First-principles data

We ran r2SCAN+U on SnMn$_2$O$_4$ (space group #74) and found that its average on-site force constant of Mn is 149 N/m, its average on-site force constant of Sn is 412 N/m and its average on-site force constant of O is 184 N/m.
When CuBiOTe (space group #129) is calculated with DFT (r2SCAN), the average on-site force constant of Bi is 102 N/m, the average on-site force constant of Cu is 42 N/m, the average on-site force constant of O is 97 N/m and the average on-site force constant of Te is 93 N/m.
We ran r2SCAN+rVV10 on ordered In$_{0.75}$Al$_{0.25}$Sb (space group #121) and found that its average on-site force constant of In is 113 N/m, its average on-site force constant of Al is 125 N/m and its average on-site force constant of Sb is 135 N/m.
We ran DFT (r2SCAN) on chalcopyrite GaAs$_{0.5}$P$_{0.5}$ (space group #122) and found that its average on-site force constant of Ga is 162 N/m, its average on-site force constant of As is 189 N/m and its average on-site force constant of P is 198 N/m.
When Ca$_3$NF$_3$ (space group #221) is calculated with DFT (r2SCAN), the average on-site force constant of Ca is 137 N/m, the average on-site force constant of N is 158 N/m and the average on-site force constant of F is 63 N/m.
When Y3ScO6 (space group Cmc21) is calculated with DFT (r2SCAN), the average on-site force constant of Y is 238 N/m, the average on-site force constant of Sc is 308 N/m and the average on-site force constant of O is 171 N/m.
When Cs3V2Br9 (space group P63/mmc) is calculated with r2SCAN+U+rVV10, the average on-site force constant of Cs is 24 N/m, the average on-site force constant of V is 161 N/m and the average on-site force constant of Br is 63 N/m.
When Cu2InGaSe4 (space group I-42m) is calculated with DFT (r2SCAN), the average on-site force constant of Cu is 62 N/m, the average on-site force constant of In is 130 N/m, the average on-site force constant of Ga is 143 N/m and the average on-site force constant of Se is 136 N/m.
When SrBr$_2$ (space group #85) is calculated with r2SCAN+rVV10, the average on-site force constant of Sr is 63 N/m and the average on-site force constant of Br is 49 N/m.
We ran r2SCAN+rVV10 on C$_{12}$H$_{26}$Cl$_2$N$_2$O$_2$ (space group #2) and found that its average on-site force constant of C is 802 N/m, its average on-site force constant of H is 231 N/m, its average on-site force constant of O is 492 N/m, its average on-site force constant of N is 900 N/m and its average on-site force constant of Cl is 42 N/m.
We ran DFT (r2SCAN) on Ru$_2$O$_5$ (space group #12) and found that its average on-site force constant of Ru is 523 N/m and its average on-site force constant of O is 228 N/m.
When MgCaBaP$_2$ (space group #36) is calculated with r2SCAN+rVV10, the average on-site force constant of Ba is 63 N/m, the average on-site force constant of Ca is 85 N/m, the average on-site force constant of Mg is 97 N/m and the average on-site force constant of P is 97 N/m.
When Al$_2$BeSiN$_4$ (space group #121) is calculated with DFT (r2SCAN), the average on-site force constant of Be is 169 N/m, the average on-site force constant of Al is 390 N/m, the average on-site force constant of Si is 549 N/m and the average on-site force constant of N is 380 N/m.
We ran r2SCAN+rVV10 on ordered InSb$_{0.5}$P$_{0.5}$ (space group #122) and found that its average on-site force constant of In is 125 N/m, its average on-site force constant of Sb is 140 N/m and its average on-site force constant of P is 154 N/m.
We ran r2SCAN+U on spiroffite-type Co$_2$Te$_3$O$_8$ and found that its average on-site force constant of Co is 166 N/m, its average on-site force constant of Te is 432 N/m and its average on-site force constant of O is 208 N/m.
We ran DFT (r2SCAN) on KH$_3$Cl$_4$ (space group #167) and found that its average on-site force constant of K is 21 N/m, its average on-site force constant of H is 103 N/m and its average on-site force constant of Cl is 111 N/m.